Calculated properties

(001)-oriented InBiS₃ surface in Pnma, no. 62, 19.5 Å thick layer
functional: r2SCAN
ionization energy: 6.18 eV

(110)-oriented FeTi₃N surface in Cmcm, no. 63, 8.6 Å thick layer
functional: r2SCAN
theoretical band gap: 0.00 eV